Calculated properties

## BaPt2SnSb in P21/m, no. 11
DFT (r2SCAN) results
interband part of Im ε(ω) at a photon energy of 0.5 eV: 41
interband part of Im ε(ω) at a photon energy of 0.75 eV: 30
interband part of Im ε(ω) at a photon energy of 1 eV: 23
interband part of Im ε(ω) at a photon energy of 1.25 eV: 22
interband part of Im ε(ω) at a photon energy of 1.5 eV: 20
interband part of Im ε(ω) at a photon energy of 2 eV: 11

## TaCuGa in I4/mmm, no. 139
DFT (r2SCAN) results
interband part of Im ε(ω) at a photon energy of 3 eV: 16
interband part of Im ε(ω) at a photon energy of 5 eV: 11

## FeCoNi6 in P4/mmm, no. 123
DFT (r2SCAN) results
interband part of Im ε(ω) at a photon energy of 0.5 eV: 37
interband part of Im ε(ω) at a photon energy of 0.75 eV: 37
interband part of Im ε(ω) at a photon energy of 1 eV: 39
interband part of Im ε(ω) at a photon energy of 1.25 eV: 29
interband part of Im ε(ω) at a photon energy of 1.5 eV: 35
interband part of Im ε(ω) at a photon energy of 2 eV: 27

## Mg2Rh2IrZn5 in P4/mbm
DFT (r2SCAN) results
interband part of Im ε(ω) at a photon energy of 3 eV: 12
interband part of Im ε(ω) at a photon energy of 5 eV: 7.9